DFT results

Formula; Symmetry; Case; Theory; Result; measured
cubic Sc4MgCo; F-43m, no. 216; -; r2SCAN; heat of formation -0.07 eV atom⁻¹; -
rhombohedral Rb6GeBr8; R-3, no. 148; -; r²SCAN+rVV10; heat of formation -1.69 eV atom⁻¹; -
CoPd4Pt; C2/m; -; r2SCAN; "⟨V_Bader⟩(Co) 10.9 Å3; ⟨V_Bader⟩(Pd) 14.9 Å3; ⟨V_Bader⟩(Pt) 17.0 Å3"; -
Ca2Cu3AgGa4; P-4m2; -; r2SCAN; "interband part of Im ε(ω) at a photon energy of 3 eV 3.7; interband part of Im ε(ω) at a photon energy of 5 eV 5.5"; -
tetragonal LiNpS2; I4_1/amd, no. 141; -; r2SCAN; heat of formation -1.89 eV atom⁻¹; -
monoclinic HfTi2NiPd3As4; Pm, no. 6; -; r2SCAN; "intraband plasma frequency 0.87 eV; Fermi-surface rms average of v_F 1.78 ×10⁵ m/s; ρ_0 × λ 131 ×10⁻¹⁶ Ω m²; lowest Drude plasma frequency 0.65 eV; largest principal plasma frequency 0.97 eV; best-axis ρλ 103 ×10⁻¹⁶ Ω m²"; -
orthorhombic CaSbS3; Pnma, no. 62; Mössbauer signal from 121Sb nuclei; r2SCAN; "Sb Mössbauer isomer shift with respect to InSb -4.03 mm/s; Sb Mössbauer quadrupole coupling constant e²qQ 2.60 mm/s; EFG V_zz (Sb) -5.94 ×10²¹ V/m²; asymmetry parameter η of the Sb EFG tensor 0.03"; -
Gd4N2Se3; C2/m; -; r2SCAN; "electron effective mass m_e* along the b direction 0.44 m0; electron effective mass along a direction 18° from [100] 2.3 m0; m_e* (18° from c*) 4.8 m0"; -
AgInP2Se6; P-31c; -; r²SCAN+rVV10; "number of 4d electrons per silver atom in filled states 9.9; normalized first moment of the occupied Ag 4d projected density of states about the VBM -3.09 eV; number of 5s electrons per indium atom in filled states 1.0; normalized first moment of the occupied In 5s projected density of states about the VBM -6.19 eV; number of 5p electrons per indium atom in filled states 1.7; number of 3p electrons per phosphorus atom in filled states 3.0"; -
orthorhombic Ni7Pt5; Pmmm, no. 47; -; HSE06; calculated VBM–CBM gap 0.00 eV; -
orthorhombic ZrTaRh2; Amm2, no. 38; -; r2SCAN; "closest Zr–Rh contact distance 2.64 angstrom; closest Ta–Rh contact distance 2.70 angstrom"; -
monoclinic CoGeO3; -; -; r²SCAN+U; "⟨V_Bader⟩(Co) 9.2 Å3; ⟨V_Bader⟩(Ge) 7.8 Å3; ⟨V_Bader⟩(O) 12.8 Å3"; -
hexagonal Mg2V3O8; P6_3mc, no. 186; -; r²SCAN+U; "shear modulus of elasticity 69.3 GPa; Young's modulus E 181 GPa; Poisson's ratio (μ) 0.30; D_calc 3.99 g/cm^3; bulk modulus under hydrostatic loading 148 GPa; elastic anisotropy index Aᵁ 0.52"; -
cubic Gd4PdCd; F-43m, no. 216; -; r2SCAN; "saturation magnetic polarisation J_s 0.008 T; spin polarization ratio at the Fermi level 3 %"; -
trigonal RbSrPuCl6; P-31c, no. 163; -; r²SCAN+U; "distance to the convex hull 41 meV per atom; D_calc 3.20 g/cm^3"; -
triclinic Sr2ZrWO6; P-1, no. 2; -; r²SCAN+U; "distance to the convex hull 48 meV per atom; D_calc 6.76 g/cm^3"; -
monoclinic ZrTeS4; C2/m, no. 12; -; r²SCAN+rVV10; "conduction-band mass along the layers 0.34 m0; electron effective mass for density of states calculations 0.75 m0; conduction-band effective DOS at room temperature 1.6e+19 cm⁻³; spacing of the two lowest CBs 0.12 eV; hole mass 0.31 m0; in-plane effective mass of holes 0.24 m0"; -
monoclinic Ag2Hg2I3; C2/m, no. 12; -; r²SCAN+rVV10; "interband part of Im ε(ω) at a photon energy of 3 eV 3.3; interband part of Im ε(ω) at a photon energy of 5 eV 4.8"; -
tetragonal VCu5Al2; P4/mmm, no. 123; -; r2SCAN; "closest Cu–Al contact distance 2.52 angstrom; Cu–Cu nearest-neighbor distance 2.52 angstrom; closest V–Cu contact distance 2.56 angstrom"; -
MoCr3; Fm-3m; -; r2SCAN; "450 nm reflectance 61 %; 550 nm reflectance 61 %; 633 nm reflectance 59 %; 650 nm reflectance 58 %"; -
K3Y3ZrS8; R-3m; -; r²SCAN+rVV10 shifted to the HSE06 gap; "n_⊥c (λ = 589 nm) 2.40; refractive index n_c at 589 nm 2.20"; -
AgAl2; P3m1; -; r2SCAN; "avg. Bader charge (Ag) -0.74 e; avg. Bader charge (Al) 0.37 e"; -
BaSi6ON8; Imm2; -; r2SCAN; splitting of the top two valence bands 0.31 eV; -
monoclinic RhIr2Pt2; C2/m, no. 12; -; r2SCAN; "elastic constant C11 524 GPa; elastic constant C12 234 GPa; elastic constant C13 195 GPa; elastic constant C22 484 GPa; elastic constant C23 235 GPa; elastic constant C33 510 GPa"; -
CaMn2As2; P-3m1; -; r2SCAN; "EFG V_zz (Ca) -0.21 ×10²¹ V/m²; asymmetry parameter η of the Ca EFG tensor 0.00; magnitude of the Ca quadrupole coupling constant 0.210 MHz; maximum calcium nuclear quadrupole resonance (NQR) frequency 0.045 MHz; EFG V_zz (Mn) -1.13 ×10²¹ V/m²; asymmetry parameter η of the Mn EFG tensor 0.00"; -
rhombohedral Pb4CdF10; R-3m, no. 166; -; r²SCAN+SOC; r2SCAN band gap with spin-orbit coupling 4.05 eV; -
9R-BaMnO3; R-3m, no. 166; -; r²SCAN+U; "shear modulus of elasticity 67.6 GPa; Young's modulus E 170 GPa; Poisson's ratio (μ) 0.26; D_calc 6.15 g/cm^3; bulk modulus under hydrostatic loading 117 GPa; elastic anisotropy index Aᵁ 0.44"; BaMnO3 (β, hexagonal, P63/mmc): density = 6.11 g/cm³ (X-ray density)
SrIn2; Imma; -; r2SCAN; heat of formation -0.60 eV atom⁻¹; -
cubic Zr3Zn; Pm-3n, no. 223; -; r2SCAN; "CIE 1976 lightness 83; CIELAB a* 5; b* value -3; C*_ab 5"; -
tetragonal Ni2Rh3Ir; P4/mmm, no. 123; -; HSE06; calculated VBM–CBM gap 0.00 eV; -
tetragonal Ca2Zn4In3Al; P-4m2, no. 115; -; r2SCAN; "closest Zn–In contact distance 2.61 angstrom; closest Zn–Al contact distance 2.69 angstrom; closest Ca–Zn contact distance 3.28 angstrom"; -
tetragonal K2TaCl6; I4/mmm, no. 139; -; HSE06; largest sphere-integrated Ta moment magnitude 0.54 Bohr magnetons; -